Task: estimate the PBE+D3(BJ) result for TiCl₂ (titanium chloride) [P3̄m1] (1 GPa).
Answer: volume 18.4 Å³/atom

Q: What does rSCAN give for TaNbMo₂Ir₄Si₄ [Pm] (-2.4% (001) biaxial strain)?
A: The density of states within about 0.4 eV of the Fermi level is 0.409 states/eV per atom, the spin polarisation near the Fermi level is 8.09 % and the largest spin moment on one atom is 0.526 μB.

Task: estimate the PBE+D3(BJ) result for NbW₃S₇Se [P3m1] (uniaxial strain ∥ [11̄00]: +2%).
Answer: calculated band gap 0.00 eV

Q: What does SevenNet-l3i5+D3(BJ) (machine-learned potential) give for Cd₅HgSe₆ (cadmium mercury selenide) [Cm] (+2.4% strain along [100], no Poisson relaxation)?
A: The energy relative to the unstrained cell is 3.542 meV/atom and the uniaxial stress, positive in tension is 1.614 GPa.

Q: What does r²SCAN give for Ge₂SeTe [Pmn2₁] (sheared by +1.12% between the [001] and [010] axes)?
A: The mean electron effective mass is 0.36 m_e.

Task: estimate the LDA result for In₄PAsSb₂ [I4̄] (+1.5% (001) biaxial strain).
Answer: volume 30.0 Å³/atom

Q: What does MACE-MPA-0 (machine-learned potential) give for WMoO₆ (tungsten molybdenum oxide) [Cmm2]?
A: The volume is 14.6 Å³/atom.

Task: estimate the PBE result for Cr₃B₂Ge [P6₃/mmc].
Answer: net magnetic moment 0.18 μB/atom

Q: What does PBE+U give for Gd₄CdCoS₈ (gadolinium cadmium cobalt sulfide) [F4̄3m]?
A: The largest spin moment on one atom is 6.870 μB.

Task: estimate the HSE06 result for Bi₂Se₃ (bismuth selenide) [Pnma] (3 GPa).
Answer: calculated band gap 1.21 eV
Experimentally, Bi2Se3 (phase not stated) at ambient pressure has a band gap of 0.3 eV (approximate value).

Q: What does rVV10 give for SnGe₇SSe₇ [Pm]?
A: The lowest optical phonon at the zone centre (negative if imaginary) is 17.55 cm⁻¹.

Q: What does PBEsol give for intermetallic Fe₅Co₂MnNi₂ [P4/mmm]?
A: The formation energy is 0.07 eV/atom.